First-principles data

a mean-field microkinetic model on rev-vdW-DF2 (worse than guessing on published processes) run on thermal ALD of Ir on Ir(111) from Ir(cod)Cp, then CH3CH2I, then H2, doses: 10 Pa for 2 s then 100 Pa for 10 s then 100 Pa for 10 s, with 5 s purges, cod: 1,5-cyclooctadiene (remark: this model missed its lab check; the model has no sink for the precursor's carbon, so any that stays limits growth; no growth of Ir, with solid C favoured; that may be false, as this functional puts deposition too far uphill) finished: net Ir atom uptake per ALD cycle at 200 °C = 0.00 atoms/nm², net Ir atom uptake per ALD cycle at 300 °C = 0.064 atoms/nm²
HSE06 hybrid DFT run on wurtzite AlN (space group P63mc, No. 186), aluminum-site iron (remark: less sure for a partly filled d or f shell; the host's gap may be too narrow; this method missed its lab check) finished: donor level (0/+1) above Ev = 0.42 eV, donor level (0/+1) below Ec = 5.18 eV, acceptor level (-1/0) above Ev = 3.34 eV, acceptor level (-1/0) below Ec = 2.26 eV [expt.: AlN (P63mc): defect level above the valence band = 3 eV (for Fe, acceptor, (-/0), Al site, photoluminescence excitation spectroscopy)]
r²SCAN+rVV10 run on pair of identically oriented InSe monolayers stacked as AbbA BccB, compressed along the stacking direction at 4 GPa, stacking written bottom first, anions in caps (remark: not checked against measurements) finished: interlayer spacing d (between the facing atomic planes) = 2.656 Å, electrostatic potential difference (vacuum above minus vacuum below) = -5.8 mV, interlayer shear mode of rigid layers = 23.0 cm^-1, wavenumber of the rigid-layer breathing mode = 40.7 cm^-1, V_top − V_bottom (mean electrostatic potential at each layer's atoms) = -5.5 mV, net electron gain of the top layer from the bottom layer = 0.83 ×10¹² cm⁻²
LAK on r²SCAN geometries run on In-Ga-Zn oxide (amorphous, 4:2:3 metal atomic ratio), O atom (bonded to 2 In, 1 Ga and 1 Zn; 3.51 Å from the defect) at an O vacancy holding one H (charge +1; as H on metal; the missing O was bonded to 1 In, 1 Ga and 2 Zn; nearest metals Zn at 1.9 Å, Zn at 2.0 Å, Ga at 2.9 Å, Ga at 3.0 Å and In at 3.7 Å) (remark: such values missed their lab check; a learned potential made the glass; includes a lasting rearrangement of the glass) finished: ¹⁷O quadrupole coupling C_Q (eQV_zz/h) = 2.57 MHz
HSE06 ΔSCF on r²SCAN+rVV10 geometries run on gaseous phenol, C atom (bonded to H and 2 C; the highest in binding energy of 3 such; one of 2 alike), isolated molecule finished: C 1s binding energy (referenced to the vacuum level, calibrated to one measured line) = 290.40 eV, C 1s binding energy shift relative to C bonded to 4 H in gas-phase CH4 = -0.44 eV
r²SCAN with HSE06 band edges run on Ta3N5 (space group Cmcm), interstitial Ru (remark: a lower state may be missing; a further charge may be stable) finished: q_min (lowest stable charge state) = 0.00 e
B2GP-PLYP-D3(BJ)//ωB97X-D3(BJ) run on gaseous In(acac), name: (acetylacetonato)indium (remark: not checked against measurements) finished: vertical ionization potential = 8.50 eV, adiabatic ionisation energy = 7.86 eV
PBEsol on HSE06 geometries run on InGaZnO4 (space group P2/m, No. 10), nitrogen–aluminum complex (N_O–Al_Zn), Ga and Zn ordered in rows, charge +1, spin 1/2, on the O site with 2 Ga and 2 Zn at a mean 2.03 Å, about Cs symmetry, nucleus: Ga with 4 O at 1.87 to 2.17 Å and 1 N at 1.96 Å, 1.96 Å from the atom with the most spin, mean of 2 alike (remark: the isotropic part lacks core polarization) finished: A_iso(⁶⁹Ga) = -100 MHz, ⁶⁹Ga anisotropic hyperfine parameter b (A∥ = a + 2b) = -0.95 MHz
r2SCAN meta-GGA run on Hf0.5Zr0.5O2:Sr (Pca2₁, 6.25% cation-site substitution, 3.12% of O sites vacant for charge balance), (111) film, in-plane biaxial strain +2%, a single quasi-random Hf15Zr15Sr2O62 configuration (remark: not checked against measurements; the polar phase is strongly distorted; linear only in small fields) finished: tr(ε^S)/3 (static, relative) = 31.4, static relative permittivity εr along the film normal at constant strain = 29.8, static dielectric tensor component ε11 at fixed strain, with 1 along the long axis a = 23.1, static dielectric tensor component ε22 at constant strain = 29.5, polar-axis (c) static dielectric constant, strain-clamped = 41.7
scalar-relativistic r²SCAN run on Ar–Mo pair (neutral atoms, isolated), lowest electronic state found, unrestricted calculation finished: ⟨S**2⟩ at r = 0.6 Å = 0.00, ⟨S**2⟩ at r = 0.7 Å = 0.00, ⟨S**2⟩ at r = 0.8 Å = 2.01, ⟨S**2⟩ at r = 0.9 Å = 2.01, ⟨S**2⟩ at r = 1 Å = 2.01, ⟨S**2⟩ at r = 1.1 Å = 6.00
r²SCAN+rVV10 run on amorphous SiOₓ with x = 1.75 (modelled as Si40O70), reaction Si-O + HF → Si-F + H-O of one molecule with one Si-O bond, at one 1.63 Å bond picked for a low product, with the attacked Si bonded to 4 O, and the leaving O to 2 Si at an angle of 139° to the bond (remark: the glass is a bond-switching model) finished: zero-point contribution to the precursor-state energy (referenced to the gas-phase molecule and pristine glass) = 0.07 eV, zero-point energy correction to the transition-state energy relative to the free gas and the empty glass = 0.00 eV, ZPVE contribution to the reaction energy ΔEr (w.r.t. the gas-phase reactant and guest-free glass) = 0.09 eV
DFT-LDA run on Hf0.5Zr0.5O2 in the polar orthorhombic Pca2_1 structure doped with Ge at 3.12% of cation sites and containing uncompensated O vacancies at 3.12% of O sites, zero stress, one Zr16Hf15GeO62 special quasirandom structure (SQS) (remark: not checked against measurements) finished: tr(ε^S)/3 (static, relative) = 23.4, one third of the trace of the optical dielectric tensor = 5.62, static dielectric tensor component ε11 at fixed strain, with 1 along the long axis a = 20.2, static dielectric tensor component ε22 at constant strain = 25.6, polar-axis (c) static dielectric constant, strain-clamped = 24.4
r²SCAN+rVV10//rev-vdW-DF2 run on SiHOC(CH3)(CHC(CH3)(O))* → acac* + SiH* on Rh(211), acac: acetylacetonate (remark: not checked against measurements; a bond is so stretched that an adsorbate may be little more than its pieces; the slab's lower magnetic state isn't used) finished: ΔrE for separately adsorbed species = -0.40 eV
a mean-field microkinetic model on r²SCAN+rVV10//rev-vdW-DF2 (worse than guessing on published processes) run on thermal ALD cycle MoCl4 → purge → SiH4 → purge → H2 → purge for MoSi2 on Si-terminated MoSi2(112) of the tetragonal phase, doses: 10 Pa for 2 s then 100 Pa for 10 s then 100 Pa for 10 s, with 5 s purges (remark: this model missed its lab check; some by-products' volatility is assumed; saturation is unsure, as dense layers rebuild the surface; no growth of MoSi2; that may be false, as this functional puts deposition too far uphill; not yet steady) finished: net Mo atom uptake per ALD cycle at 100 °C = 0.00 atoms/nm², net Si atom uptake per ALD cycle at 100 °C = 0.00 atoms/nm²
HSE06 hybrid DFT run on diamond cubic Si (space group Fd-3m, No. 227), fluorine–gold complex (F_i–Au_Si), net spin moment: 1 μB for charge +1, 2 μB for charge 0 (remark: it has rearranged away from the named sites; the spin is unsure) finished: donor level (0/+1) above Ev = 0.39 eV, donor level (0/+1) below Ec = 0.75 eV
ωB97X-D3(BJ) run on gaseous MoCl2(PMe3)⁺, quartet, cation of: dichloro(trimethylphosphine)molybdenum finished: Hirshfeld atomic charge of Mo = 0.65 e, net charge on each Cl atom from Hirshfeld population analysis = -0.12 e, Hirshfeld charge on the trimethylphosphine ligand = 0.59 e, Hirshfeld spin population on the Mo atom = 2.61, spin population (Hirshfeld) of each chlorine atom = 0.15, sum of Hirshfeld atomic spin populations over the PMe3 ligand = 0.10